First-principles data

We ran DFT-HSE06 on C on P's site in InAl3P4 (P-43m) (an ordered alloy) and found that its r_min(C–Al), charge state q = -1 is 2.01 angstrom and its Δr(C) from the lattice site, q = -1 is 0.03 angstrom.